DFT results

r²SCAN predicts that Ba2Pd2Cu15 [R-3m] has an interband imaginary permittivity ε″ at 3 eV of 12 and an interband imaginary permittivity ε″ at 5 eV of 4.3.
r²SCAN gives BaYSi4 [Pbam] an interband imaginary permittivity ε″ at 3 eV of 9.6 and an interband imaginary permittivity ε″ at 5 eV of 7.4.